Computed values

HSE06 run on an O vacancy with added F near the interface of amorphous Al2O3 on amorphous InGaZn4O7, 6.4 Å into the amorphous InGaZn4O7 from interface 1 (remark: one site in one model; a lower structure may be missing; not checked against measurements) finished: DFT reaction energy of passivation against F2 molecules, EF at mid-gap in amorphous InGaZn4O7 (negative values exothermic) = -3.55 eV, reaction energy for passivating the defect with HF and liberating 1/2 H2, Fermi level at the middle of the amorphous InGaZn4O7 band gap (exothermic negative) = -0.65 eV
HSE06 run on O vacancy with added 2 F near the interface of amorphous SiO2 on amorphous InGaZnO4 (model 2), 0.4 Å deep in a-SiO2, measured from interface 1 (remark: one site in one model; includes a wider rearrangement of the stack; not checked against measurements) finished: DFT reaction energy of passivation against F2 molecules, EF at mid-gap in amorphous InGaZnO4 (negative values exothermic) = -7.40 eV, passivation reaction energy (negative if exothermic) from 2 HF, releasing H2, Fermi level at mid-gap of amorphous InGaZnO4 = -1.59 eV
HSE06 run on O vacancy with added F near the amorphous Al2O3/amorphous InGaZnO4 interface, 0.7 Å deep in a-InGaZnO4, measured from interface 2 (remark: one site in one model; a lower structure may be missing; not checked against measurements) finished: DFT reaction energy of passivation against F2 molecules, EF at mid-gap in amorphous InGaZnO4 (negative values exothermic) = -3.71 eV, reaction energy for passivating the defect with HF and liberating 1/2 H2, Fermi level at the middle of the amorphous InGaZnO4 band gap (exothermic negative) = -0.81 eV
HISS run on an O vacancy with added F near the interface of amorphous HfO2 on amorphous InGaZn4O7, 2.7 Å into the amorphous InGaZn4O7 from interface 1 (remark: one site in one model; includes a wider rearrangement of the stack; a lower structure may be missing; not checked against measurements) finished: DFT reaction energy of passivation against F2 molecules, EF at mid-gap in amorphous InGaZn4O7 (negative values exothermic) = -2.79 eV, reaction energy for passivating the defect with HF and liberating 1/2 H2, Fermi level at the middle of the amorphous InGaZn4O7 band gap (exothermic negative) = 0.25 eV
r²SCAN run on O vacancy with added 2 F near the interface of SiO2 on the polar faces of GaN, Ga-face (0001) GaN/a-SiO2 interface 1, 0.7 Å into the SiO2 (remark: one site in one model; not checked against measurements) finished: final-minus-initial energy of the passivation reaction, exchanging atoms with molecular F2, at EF = Ev + Eg/2 of GaN = -9.52 eV, passivation reaction energy (negative if exothermic) from 2 HF, releasing H2 (Fermi level at mid-gap of GaN) = -3.89 eV
r²SCAN run on oxygen vacancy complexed with 2 F in the vicinity of the interface of amorphous Al2O3 with bixbyite-type In2O3(001), 5.2 Å deep in a-Al2O3, measured from interface 1 (remark: one site in one model; a nearby site is lower; a lower state of another sort isn't counted; a lower structure may be missing; not checked against measurements) finished: ΔE_pass (vs. molecular F2, EF at bixbyite In2O3 midgap, negative if exothermic) = -7.72 eV, passivation reaction energy (negative if exothermic) from 2 HF, releasing H2 (Fermi level at mid-gap of bixbyite In2O3) = -2.08 eV
HSE06 run on O vacancy with added F near the amorphous HfO2/amorphous In3GaZn2O8 interface, 5.1 Å deep in a-HfO2, measured from interface 1 (remark: one site in one model; the defect moves or rebonds away from this site; a lower structure may be missing; not checked against measurements) finished: DFT reaction energy of passivation against F2 molecules, EF at mid-gap in amorphous In3GaZn2O8 (negative values exothermic) = -3.49 eV, reaction energy for passivating the defect with HF and liberating 1/2 H2, Fermi level at the middle of the amorphous In3GaZn2O8 band gap (exothermic negative) = -0.58 eV
HSE06 run on O vacancy with added F near the amorphous Al2O3/amorphous In3GaZn2O8 interface, 2.2 Å deep in a-Al2O3, measured from interface 1 (remark: one site in one model; a nearby site is lower; a lower state of another sort isn't counted; a lower structure may be missing; not checked against measurements) finished: DFT reaction energy of passivation against F2 molecules, EF at mid-gap in amorphous In3GaZn2O8 (negative values exothermic) = -3.71 eV, reaction energy for passivating the defect with HF and liberating 1/2 H2, Fermi level at the middle of the amorphous In3GaZn2O8 band gap (exothermic negative) = -0.80 eV
HISS run on O vacancy with added F near the amorphous HfO2/amorphous InGaZnO4 interface, 5.7 Å deep in a-HfO2, measured from interface 1 (remark: one site in one model; a lower structure may be missing; not checked against measurements) finished: DFT reaction energy of passivation against F2 molecules, EF at mid-gap in amorphous InGaZnO4 (negative values exothermic) = -2.85 eV, reaction energy for passivating the defect with HF and liberating 1/2 H2, Fermi level at the middle of the amorphous InGaZnO4 band gap (exothermic negative) = 0.19 eV
r²SCAN run on O vacancy with added F near the amorphous HfO2/amorphous InGa3Zn2O8 interface, 0.7 Å deep in a-InGa3Zn2O8, measured from interface 1 (remark: one site in one model; a nearby site is lower; a lower state of another sort isn't counted; a lower structure may be missing; not checked against measurements) finished: DFT reaction energy of passivation against F2 molecules, EF at mid-gap in amorphous InGa3Zn2O8 (negative values exothermic) = -2.84 eV, reaction energy for passivating the defect with HF and liberating 1/2 H2, Fermi level at the middle of the amorphous InGa3Zn2O8 band gap (exothermic negative) = -0.02 eV
HISS run on a Si dangling bond (backed by three C) with added F near the interface of SiO2 on 4H-SiC(1-100), 0.3 Å into the 4H-SiC from interface 1 (remark: one site in one model; the site was built around H, so may be tight; a lower structure may be missing; not checked against measurements) finished: passivation reaction energy referenced to F2 molecules, with the Fermi level at midgap of 4H-SiC (negative = exothermic) = -5.83 eV, passivation reaction energy (negative if exothermic) from HF, releasing 1/2 H2 (Fermi level at mid-gap of 4H-SiC) = -2.79 eV
HISS run on a regular Si-Si bond with added 2 F near the interface of Si4O5N2 on Si(001), 1.0 Å into the Si from interface 1 (remark: one site in one model; not checked against measurements) finished: reaction energy ΔE for passivation with a reservoir of F2 molecules (Fermi level in the middle of the silicon band gap, negative when exothermic) = -8.09 eV, passivation reaction energy (negative if exothermic) from 2 HF, releasing H2 (Fermi level at mid-gap of Si) = -2.00 eV